First-principles data

Task: estimate the r2SCAN+rVV10 and r2SCAN result for tritin octafluoride (Sn3F8) (#14).
Answer: peak center of the strongest Raman line 568 cm-1, percent of the area under the Raman spectrum due to the strongest band 56, differential Raman cross section per unit volume of the strongest line 230 ×10⁻⁹ per cm per sr, total Raman efficiency S_tot 410 ×10⁻⁹ per cm per sr and average electronic permittivity εel 2.96

Task: estimate the r2SCAN result for CaLaGa3S7 (#4).
Answer: peak center of the strongest Raman line 323 cm-1, percent of the area under the Raman spectrum due to the strongest band 16, differential Raman cross section per unit volume of the strongest line 290 ×10⁻⁹ per cm per sr, total Raman efficiency S_tot 1800 ×10⁻⁹ per cm per sr and average electronic permittivity εel 5.24

Q: What does r2SCAN give for Ca3MoO6 (#148)?
A: The peak center of the strongest Raman line is 778 cm-1, the percent of the area under the Raman spectrum due to the strongest band is 21, the differential Raman cross section per unit volume of the strongest line is 170 ×10⁻⁹ per cm per sr, the total Raman efficiency S_tot is 810 ×10⁻⁹ per cm per sr and the average electronic permittivity εel is 4.00.

Q: What does r2SCAN give for HfNb3O6 (R-3)?
A: The peak center of the strongest Raman line is 336 cm-1, the percent of the area under the Raman spectrum due to the strongest band is 26, the differential Raman cross section per unit volume of the strongest line is 2200 ×10⁻⁹ per cm per sr, the total Raman efficiency S_tot is 8500 ×10⁻⁹ per cm per sr and the average electronic permittivity εel is 6.16.

Task: estimate the r2SCAN result for YSAG (yttrium scandium aluminium garnet).
Answer: peak center of the strongest Raman line 361 cm-1, percent of the area under the Raman spectrum due to the strongest band 27, differential Raman cross section per unit volume of the strongest line 32 ×10⁻⁹ per cm per sr, total Raman efficiency S_tot 120 ×10⁻⁹ per cm per sr and average electronic permittivity εel 3.66

Task: estimate the r2SCAN+rVV10 and r2SCAN result for BiSiTe3 (#162).
Answer: peak center of the strongest Raman line 111 cm-1, percent of the area under the Raman spectrum due to the strongest band 53, differential Raman cross section per unit volume of the strongest line 40000 ×10⁻⁹ per cm per sr, total Raman efficiency S_tot 75000 ×10⁻⁹ per cm per sr and average electronic permittivity εel 13.25

Task: estimate the r2SCAN result for SrZrTeO6 (P312).
Answer: peak center of the strongest Raman line 688 cm-1, percent of the area under the Raman spectrum due to the strongest band 41, differential Raman cross section per unit volume of the strongest line 200 ×10⁻⁹ per cm per sr, total Raman efficiency S_tot 480 ×10⁻⁹ per cm per sr and average electronic permittivity εel 3.41

Q: What does r2SCAN+rVV10 and r2SCAN give for bismuthyl iodate (BiO(IO3)) (#29)?
A: The peak center of the strongest Raman line is 653 cm-1, the percent of the area under the Raman spectrum due to the strongest band is 12, the differential Raman cross section per unit volume of the strongest line is 790 ×10⁻⁹ per cm per sr, the total Raman efficiency S_tot is 6400 ×10⁻⁹ per cm per sr and the average electronic permittivity εel is 5.34.